Relaxed structures from a DFT study of Ti(CH3)Cl3 adsorbed on Al-terminated Al3Ti(110)

They can include metastable forms and reference structures, such as a clean host or a free molecule. Learned potentials proposed many of the starting structures, and made any amorphous part.

A slab (Al66CCl3H3Ti19, net moment 0.2 μB), relaxed in rev-vdW-DF2 with the first 48 atoms held:
92
Lattice="10.842 0 0 -2.7105 12.9145 0 0 0 27.5" pbc="T T F"
Al 1.355 2.152 6
Al 4.066 2.152 6
Al 6.776 2.152 6
Al 9.487 2.152 6
Al -1.355 6.457 6
Al 1.355 6.457 6
Al 4.066 6.457 6
Al 6.776 6.457 6
Al -1.355 10.762 6
Al 1.355 10.762 6
Al 4.066 10.762 6
Al 6.776 10.762 6
Al 0 0 7.355
Ti 2.711 0 7.355
Al 5.421 0 7.355
Ti 8.132 0 7.355
Ti 0 4.305 7.355
Al 2.71 4.305 7.355
Ti 5.421 4.305 7.355
Al 8.132 4.305 7.355
Al 0 8.61 7.355
Ti 2.711 8.61 7.355
Al 5.421 8.61 7.355
Ti 8.131 8.61 7.355
Al 1.355 2.152 8.71
Al 4.066 2.152 8.71
Al 6.776 2.152 8.71
Al 9.487 2.152 8.71
Al -1.355 6.457 8.71
Al 1.355 6.457 8.71
Al 4.066 6.457 8.71
Al 6.776 6.457 8.71
Al -1.355 10.762 8.71
Al 1.355 10.762 8.71
Al 4.066 10.762 8.71
Al 6.776 10.762 8.71
Ti 0 0 10.066
Al 2.711 0 10.066
Ti 5.421 0 10.066
Al 8.132 0 10.066
Al 0 4.305 10.066
Ti 2.71 4.305 10.066
Al 5.421 4.305 10.066
Ti 8.132 4.305 10.066
Ti 0 8.61 10.066
Al 2.711 8.61 10.066
Ti 5.421 8.61 10.066
Al 8.131 8.61 10.066
Al 1.355 2.152 11.409
Al 4.066 2.153 11.41
Al 6.776 2.153 11.409
Al 9.488 2.152 11.409
Al -1.353 6.458 11.389
Al 1.353 6.458 11.39
Al 4.064 6.453 11.403
Al 6.778 6.453 11.402
Al -1.357 10.764 11.411
Al 1.357 10.764 11.41
Al 4.066 10.762 11.409
Al 6.776 10.761 11.409
Ti 2.711 0.003 12.785
Ti 8.132 0.001 12.783
Ti 0 4.306 12.774
Ti 5.421 4.307 12.773
Ti 2.71 8.605 12.777
Ti 8.132 8.604 12.778
Al 0.001 0.001 12.964
Al 5.421 0.004 12.966
Al 2.712 4.308 12.967
Al 8.13 4.309 12.966
Al 0 8.627 12.953
Al 5.421 8.591 13.005
Al -1.343 6.466 14.025
Al 1.344 6.466 14.026
Al 1.355 2.154 14.064
Al 4.068 2.16 14.065
Al 6.775 2.159 14.064
Al 9.487 2.152 14.065
Al 4.058 6.439 14.093
Al 6.784 6.437 14.092
Al -1.358 10.761 14.066
Al 1.358 10.762 14.065
Al 4.064 10.764 14.061
Al 6.778 10.764 14.06
H 5.478 9.073 16.364
Cl 7.214 6.124 16.82
Cl 3.643 6.179 16.829
C 5.477 8.996 17.469
Ti 5.445 6.995 17.904
H 4.582 9.498 17.872
H 6.388 9.468 17.871
Cl 5.445 6.779 20.093

A slab (Al66CCl3H3Ti19, net moment 0.3 μB), relaxed in rev-vdW-DF2 with the first 48 atoms held:
92
Lattice="10.842 0 0 -2.7105 12.9145 0 0 0 27.5" pbc="T T F"
Al 1.355 2.152 6
Al 4.066 2.152 6
Al 6.776 2.152 6
Al 9.487 2.152 6
Al -1.355 6.457 6
Al 1.355 6.457 6
Al 4.066 6.457 6
Al 6.776 6.457 6
Al -1.355 10.762 6
Al 1.355 10.762 6
Al 4.066 10.762 6
Al 6.776 10.762 6
Al 0 0 7.355
Ti 2.711 0 7.355
Al 5.421 0 7.355
Ti 8.132 0 7.355
Ti 0 4.305 7.355
Al 2.71 4.305 7.355
Ti 5.421 4.305 7.355
Al 8.132 4.305 7.355
Al 0 8.61 7.355
Ti 2.711 8.61 7.355
Al 5.421 8.61 7.355
Ti 8.131 8.61 7.355
Al 1.355 2.152 8.71
Al 4.066 2.152 8.71
Al 6.776 2.152 8.71
Al 9.487 2.152 8.71
Al -1.355 6.457 8.71
Al 1.355 6.457 8.71
Al 4.066 6.457 8.71
Al 6.776 6.457 8.71
Al -1.355 10.762 8.71
Al 1.355 10.762 8.71
Al 4.066 10.762 8.71
Al 6.776 10.762 8.71
Ti 0 0 10.066
Al 2.711 0 10.066
Ti 5.421 0 10.066
Al 8.132 0 10.066
Al 0 4.305 10.066
Ti 2.71 4.305 10.066
Al 5.421 4.305 10.066
Ti 8.132 4.305 10.066
Ti 0 8.61 10.066
Al 2.711 8.61 10.066
Ti 5.421 8.61 10.066
Al 8.131 8.61 10.066
Al 1.355 2.151 11.396
Al 4.066 2.153 11.409
Al 6.778 2.152 11.396
Al 9.488 2.151 11.405
Al -1.355 6.459 11.406
Al 1.355 6.459 11.396
Al 4.066 6.456 11.409
Al 6.778 6.457 11.397
Al -1.356 10.763 11.41
Al 1.355 10.763 11.412
Al 4.065 10.762 11.412
Al 6.774 10.761 11.409
Ti 2.709 0.007 12.783
Ti 0 4.305 12.77
Ti 5.429 4.305 12.766
Ti 2.709 8.603 12.783
Ti 8.131 8.61 12.78
Ti 5.421 12.913 12.78
Al 5.418 0.009 12.985
Al 2.718 4.304 12.983
Al 8.137 4.306 12.954
Al -0.002 8.618 12.963
Al 5.418 8.599 12.983
Al 8.129 12.908 12.961
Al 1.347 2.145 14.041
Al 6.785 2.162 14.037
Al 6.784 6.447 14.04
Al 1.347 6.465 14.041
Al 4.07 2.164 14.11
Al 9.488 2.152 14.058
Al 4.069 6.444 14.108
Al -1.354 6.458 14.058
Al -1.354 10.766 14.066
Al 1.356 10.763 14.066
Al 4.063 10.758 14.066
Al 6.774 10.762 14.064
Cl 4.181 2.415 16.875
Cl 4.16 6.165 16.883
Cl 1.001 4.267 17.161
Ti 3.161 4.284 17.637
C 3.33 4.281 19.681
H 4.403 4.287 19.937
H 2.856 3.377 20.096
H 2.845 5.178 20.1

A slab (Al66CCl3H3Ti19, net moment 0.3 μB), relaxed in rev-vdW-DF2 with the first 48 atoms held:
92
Lattice="10.842 0 0 -2.7105 12.9145 0 0 0 27.5" pbc="T T F"
Al 1.355 2.152 6
Al 4.066 2.152 6
Al 6.776 2.152 6
Al 9.487 2.152 6
Al -1.355 6.457 6
Al 1.355 6.457 6
Al 4.066 6.457 6
Al 6.776 6.457 6
Al -1.355 10.762 6
Al 1.355 10.762 6
Al 4.066 10.762 6
Al 6.776 10.762 6
Al 0 0 7.355
Ti 2.711 0 7.355
Al 5.421 0 7.355
Ti 8.132 0 7.355
Ti 0 4.305 7.355
Al 2.71 4.305 7.355
Ti 5.421 4.305 7.355
Al 8.132 4.305 7.355
Al 0 8.61 7.355
Ti 2.711 8.61 7.355
Al 5.421 8.61 7.355
Ti 8.131 8.61 7.355
Al 1.355 2.152 8.71
Al 4.066 2.152 8.71
Al 6.776 2.152 8.71
Al 9.487 2.152 8.71
Al -1.355 6.457 8.71
Al 1.355 6.457 8.71
Al 4.066 6.457 8.71
Al 6.776 6.457 8.71
Al -1.355 10.762 8.71
Al 1.355 10.762 8.71
Al 4.066 10.762 8.71
Al 6.776 10.762 8.71
Ti 0 0 10.066
Al 2.711 0 10.066
Ti 5.421 0 10.066
Al 8.132 0 10.066
Al 0 4.305 10.066
Ti 2.71 4.305 10.066
Al 5.421 4.305 10.066
Ti 8.132 4.305 10.066
Ti 0 8.61 10.066
Al 2.711 8.61 10.066
Ti 5.421 8.61 10.066
Al 8.131 8.61 10.066
Al 1.356 2.151 11.411
Al 4.067 2.152 11.398
Al 6.778 2.154 11.409
Al 9.486 2.153 11.397
Al -1.356 6.457 11.412
Al 1.354 6.456 11.412
Al 4.063 6.456 11.409
Al 6.775 6.459 11.41
Al -1.354 10.763 11.411
Al 1.357 10.762 11.396
Al 4.068 10.761 11.408
Al 6.775 10.762 11.396
Ti 2.719 -0.001 12.763
Ti 8.132 0 12.775
Ti -0.001 4.295 12.785
Ti 5.42 4.306 12.781
Ti 2.71 8.608 12.78
Ti 8.13 8.62 12.784
Al 5.426 0.001 12.954
Al 2.707 4.296 12.983
Al 8.13 4.31 12.963
Al -0.004 8.616 12.985
Al 5.419 8.605 12.959
Al -2.701 12.913 12.975
Al 4.073 2.148 14.039
Al 9.478 2.157 14.042
Al 1.363 10.765 14.034
Al 6.767 10.757 14.039
Al 1.362 2.131 14.11
Al 6.775 2.15 14.063
Al -1.355 6.457 14.067
Al 1.352 6.452 14.067
Al 4.065 6.458 14.064
Al 6.779 6.462 14.066
Al -1.348 10.779 14.116
Al 4.064 10.764 14.063
H 1.288 12.897 16.279
Cl 1.105 1.822 16.913
Cl -1.568 10.971 16.88
C 1.24 12.879 17.386
H 4.441 0.864 17.793
H 1.742 11.973 17.764
Ti -0.755 12.857 17.836
Cl -0.876 12.83 20.029

A slab (Al66CCl3H3Ti19, net moment 0.2 μB), relaxed in rev-vdW-DF2 with the first 48 atoms held:
92
Lattice="10.842 0 0 -2.7105 12.9145 0 0 0 27.5" pbc="T T F"
Al 1.355 2.152 6
Al 4.066 2.152 6
Al 6.776 2.152 6
Al 9.487 2.152 6
Al -1.355 6.457 6
Al 1.355 6.457 6
Al 4.066 6.457 6
Al 6.776 6.457 6
Al -1.355 10.762 6
Al 1.355 10.762 6
Al 4.066 10.762 6
Al 6.776 10.762 6
Al 0 0 7.355
Ti 2.711 0 7.355
Al 5.421 0 7.355
Ti 8.132 0 7.355
Ti 0 4.305 7.355
Al 2.71 4.305 7.355
Ti 5.421 4.305 7.355
Al 8.132 4.305 7.355
Al 0 8.61 7.355
Ti 2.711 8.61 7.355
Al 5.421 8.61 7.355
Ti 8.131 8.61 7.355
Al 1.355 2.152 8.71
Al 4.066 2.152 8.71
Al 6.776 2.152 8.71
Al 9.487 2.152 8.71
Al -1.355 6.457 8.71
Al 1.355 6.457 8.71
Al 4.066 6.457 8.71
Al 6.776 6.457 8.71
Al -1.355 10.762 8.71
Al 1.355 10.762 8.71
Al 4.066 10.762 8.71
Al 6.776 10.762 8.71
Ti 0 0 10.066
Al 2.711 0 10.066
Ti 5.421 0 10.066
Al 8.132 0 10.066
Al 0 4.305 10.066
Ti 2.71 4.305 10.066
Al 5.421 4.305 10.066
Ti 8.132 4.305 10.066
Ti 0 8.61 10.066
Al 2.711 8.61 10.066
Ti 5.421 8.61 10.066
Al 8.131 8.61 10.066
Al 1.353 2.151 11.41
Al 4.067 2.151 11.41
Al 6.776 2.153 11.409
Al 9.487 2.153 11.409
Al -1.354 6.461 11.402
Al 1.357 6.457 11.39
Al 4.064 6.456 11.389
Al 6.775 6.461 11.403
Al -1.356 10.762 11.41
Al 1.356 10.762 11.409
Al 4.065 10.762 11.409
Al 6.777 10.762 11.409
Ti 0.001 4.31 12.778
Ti 5.42 4.31 12.778
Ti 2.711 8.608 12.774
Ti 8.131 8.607 12.773
Ti 0 12.912 12.785
Ti 5.421 12.913 12.783
Al 5.42 -0.001 12.964
Al 2.711 4.287 12.953
Al 8.131 4.324 13.005
Al -0.001 8.607 12.966
Al 5.422 8.605 12.967
Al -2.71 12.91 12.966
Al 1.367 6.448 14.026
Al 4.054 6.448 14.025
Al 1.352 2.153 14.065
Al 4.068 2.154 14.066
Al 6.774 2.151 14.06
Al 9.489 2.15 14.061
Al -1.348 6.478 14.091
Al 6.769 6.476 14.094
Al -1.358 10.755 14.065
Al 1.355 10.761 14.064
Al 4.066 10.762 14.065
Al 6.778 10.756 14.064
H 8.187 3.845 16.357
Cl 6.349 6.737 16.826
Cl -0.921 6.791 16.822
C 8.181 3.92 17.462
H 7.283 3.418 17.861
H 9.089 3.445 17.869
Ti 8.149 5.92 17.902
Cl 8.15 6.127 20.093

A slab (Al66CCl3H3Ti19, net moment 0.3 μB), relaxed in rev-vdW-DF2 with the first 48 atoms held:
92
Lattice="10.842 0 0 -2.7105 12.9145 0 0 0 27.5" pbc="T T F"
Al 1.355 2.152 6
Al 4.066 2.152 6
Al 6.776 2.152 6
Al 9.487 2.152 6
Al -1.355 6.457 6
Al 1.355 6.457 6
Al 4.066 6.457 6
Al 6.776 6.457 6
Al -1.355 10.762 6
Al 1.355 10.762 6
Al 4.066 10.762 6
Al 6.776 10.762 6
Al 0 0 7.355
Ti 2.711 0 7.355
Al 5.421 0 7.355
Ti 8.132 0 7.355
Ti 0 4.305 7.355
Al 2.71 4.305 7.355
Ti 5.421 4.305 7.355
Al 8.132 4.305 7.355
Al 0 8.61 7.355
Ti 2.711 8.61 7.355
Al 5.421 8.61 7.355
Ti 8.131 8.61 7.355
Al 1.355 2.152 8.71
Al 4.066 2.152 8.71
Al 6.776 2.152 8.71
Al 9.487 2.152 8.71
Al -1.355 6.457 8.71
Al 1.355 6.457 8.71
Al 4.066 6.457 8.71
Al 6.776 6.457 8.71
Al -1.355 10.762 8.71
Al 1.355 10.762 8.71
Al 4.066 10.762 8.71
Al 6.776 10.762 8.71
Ti 0 0 10.066
Al 2.711 0 10.066
Ti 5.421 0 10.066
Al 8.132 0 10.066
Al 0 4.305 10.066
Ti 2.71 4.305 10.066
Al 5.421 4.305 10.066
Ti 8.132 4.305 10.066
Ti 0 8.61 10.066
Al 2.711 8.61 10.066
Ti 5.421 8.61 10.066
Al 8.131 8.61 10.066
Al 1.357 2.154 11.408
Al 4.065 2.153 11.397
Al 6.777 2.151 11.411
Al 9.488 2.152 11.398
Al 1.354 6.459 11.41
Al 4.065 6.457 11.412
Al 6.775 6.457 11.412
Al 9.485 6.456 11.409
Al -1.353 10.761 11.408
Al 1.354 10.762 11.396
Al 4.067 10.763 11.411
Al 6.778 10.762 11.397
Ti 2.711 0 12.775
Ti 8.14 0 12.762
Ti -0.001 4.307 12.781
Ti 5.42 4.295 12.785
Ti 2.709 8.62 12.785
Ti 8.131 8.608 12.78
Al 0.005 0 12.954
Al 5.43 -0.001 12.975
Al 2.709 4.311 12.962
Al 8.128 4.296 12.983
Al -0.002 8.605 12.959
Al 5.418 8.617 12.986
Al 9.495 2.148 14.037
Al 4.056 2.158 14.041
Al 1.346 10.757 14.04
Al 6.784 10.766 14.036
Al 6.783 2.132 14.112
Al 1.354 2.15 14.063
Al -1.356 6.458 14.064
Al 1.358 6.462 14.066
Al 4.066 6.457 14.067
Al 6.773 6.452 14.067
Al -1.357 10.765 14.063
Al 4.074 10.781 14.115
H 6.713 12.911 16.279
Cl 6.545 1.873 16.899
Cl 3.838 11.021 16.89
C 6.664 12.904 17.387
H 9.871 0.889 17.786
H 7.158 11.998 17.774
Ti 4.668 12.903 17.834
Cl 4.543 12.897 20.027

A slab (Al66CCl3H3Ti19), relaxed in rev-vdW-DF2 with the first 48 atoms held:
92
Lattice="10.842 0 0 -2.7105 12.9145 0 0 0 27.5" pbc="T T F"
Al 1.355 2.152 6
Al 4.066 2.152 6
Al 6.776 2.152 6
Al 9.487 2.152 6
Al -1.355 6.457 6
Al 1.355 6.457 6
Al 4.066 6.457 6
Al 6.776 6.457 6
Al -1.355 10.762 6
Al 1.355 10.762 6
Al 4.066 10.762 6
Al 6.776 10.762 6
Al 0 0 7.355
Ti 2.711 0 7.355
Al 5.421 0 7.355
Ti 8.132 0 7.355
Ti 0 4.305 7.355
Al 2.71 4.305 7.355
Ti 5.421 4.305 7.355
Al 8.132 4.305 7.355
Al 0 8.61 7.355
Ti 2.711 8.61 7.355
Al 5.421 8.61 7.355
Ti 8.131 8.61 7.355
Al 1.355 2.152 8.71
Al 4.066 2.152 8.71
Al 6.776 2.152 8.71
Al 9.487 2.152 8.71
Al -1.355 6.457 8.71
Al 1.355 6.457 8.71
Al 4.066 6.457 8.71
Al 6.776 6.457 8.71
Al -1.355 10.762 8.71
Al 1.355 10.762 8.71
Al 4.066 10.762 8.71
Al 6.776 10.762 8.71
Ti 0 0 10.066
Al 2.711 0 10.066
Ti 5.421 0 10.066
Al 8.132 0 10.066
Al 0 4.305 10.066
Ti 2.71 4.305 10.066
Al 5.421 4.305 10.066
Ti 8.132 4.305 10.066
Ti 0 8.61 10.066
Al 2.711 8.61 10.066
Ti 5.421 8.61 10.066
Al 8.131 8.61 10.066
Al 9.486 2.148 11.396
Al 1.354 2.151 11.385
Al 4.069 2.155 11.42
Al 6.774 2.154 11.399
Al -1.356 6.461 11.398
Al 1.354 6.46 11.384
Al 4.069 6.454 11.418
Al 6.773 6.454 11.401
Al -1.358 10.763 11.409
Al 1.354 10.767 11.407
Al 4.064 10.764 11.408
Al 6.772 10.755 11.408
Ti 2.699 0.013 12.774
Ti 8.129 0.003 12.785
Ti 0 4.304 12.767
Ti 5.435 4.305 12.839
Ti 2.699 8.604 12.773
Ti 8.129 8.599 12.786
Al 8.157 4.306 12.873
Al 5.417 0.043 12.977
Al 2.709 4.304 12.987
Al -0.008 8.628 12.961
Al 5.416 8.563 12.973
Al 8.123 12.9 12.957
Al 1.326 2.143 14.022
Al 6.812 2.201 14.047
Al 9.492 2.154 14.046
Al 6.812 6.407 14.05
Al -1.348 6.456 14.048
Al 1.327 6.469 14.021
Al 4.056 10.748 14.06
Al -1.356 10.768 14.067
Al 1.353 10.776 14.061
Al 6.768 10.756 14.063
Al 4.052 2.155 14.16
Al 4.05 6.455 14.157
H 8.214 4.305 15.754
Ti 5.438 4.307 16.23
Cl 4.245 2.186 16.447
Cl 4.242 6.426 16.445
C 7.505 4.31 16.595
H 7.678 3.425 17.233
H 7.679 5.202 17.222
Cl 5.193 4.308 18.499

A slab (Al66CCl3H3Ti19), relaxed in rev-vdW-DF2 with the first 48 atoms held:
92
Lattice="10.842 0 0 -2.7105 12.9145 0 0 0 27.5" pbc="T T F"
Al 1.355 2.152 6
Al 4.066 2.152 6
Al 6.776 2.152 6
Al 9.487 2.152 6
Al -1.355 6.457 6
Al 1.355 6.457 6
Al 4.066 6.457 6
Al 6.776 6.457 6
Al -1.355 10.762 6
Al 1.355 10.762 6
Al 4.066 10.762 6
Al 6.776 10.762 6
Al 0 0 7.355
Ti 2.711 0 7.355
Al 5.421 0 7.355
Ti 8.132 0 7.355
Ti 0 4.305 7.355
Al 2.71 4.305 7.355
Ti 5.421 4.305 7.355
Al 8.132 4.305 7.355
Al 0 8.61 7.355
Ti 2.711 8.61 7.355
Al 5.421 8.61 7.355
Ti 8.131 8.61 7.355
Al 1.355 2.152 8.71
Al 4.066 2.152 8.71
Al 6.776 2.152 8.71
Al 9.487 2.152 8.71
Al -1.355 6.457 8.71
Al 1.355 6.457 8.71
Al 4.066 6.457 8.71
Al 6.776 6.457 8.71
Al -1.355 10.762 8.71
Al 1.355 10.762 8.71
Al 4.066 10.762 8.71
Al 6.776 10.762 8.71
Ti 0 0 10.066
Al 2.711 0 10.066
Ti 5.421 0 10.066
Al 8.132 0 10.066
Al 0 4.305 10.066
Ti 2.71 4.305 10.066
Al 5.421 4.305 10.066
Ti 8.132 4.305 10.066
Ti 0 8.61 10.066
Al 2.711 8.61 10.066
Ti 5.421 8.61 10.066
Al 8.131 8.61 10.066
Al 6.769 2.149 11.388
Al 9.486 2.149 11.431
Al 1.356 2.156 11.369
Al 4.06 2.154 11.368
Al 9.486 6.449 11.412
Al 1.355 6.456 11.411
Al 4.068 6.465 11.41
Al 6.778 6.455 11.413
Al -1.353 10.761 11.367
Al 1.352 10.759 11.376
Al 4.063 10.767 11.41
Al 6.78 10.769 11.397
Ti 2.709 0 12.762
Ti 8.126 0.004 12.84
Ti 0.003 4.278 12.789
Ti 5.413 4.292 12.772
Ti 2.706 8.632 12.784
Ti 8.136 8.626 12.781
Al 0.012 0 12.899
Al 2.708 4.343 12.945
Al 2.695 12.91 12.92
Al 8.135 4.257 13.012
Al 0 8.573 12.952
Al 5.42 8.649 13.021
Al 1.381 2.168 13.99
Al 4.023 2.166 13.996
Al -1.319 10.748 13.997
Al 1.326 10.751 14.01
Al 6.717 2.174 14.099
Al 9.48 6.448 14.068
Al 1.354 6.457 14.071
Al 4.07 6.463 14.067
Al 6.774 6.456 14.066
Al 6.82 10.768 14.114
Al 9.515 2.101 14.209
Al 4.032 10.771 14.154
Ti 8.167 0.088 15.575
C 9.655 1.737 16.318
Cl 6.542 1.709 16.404
Cl 3.898 11.301 16.433
Cl 7.159 11.472 16.368
H -0.131 1.46 16.463
H 9.538 2.814 16.534
H 9.102 1.257 17.158
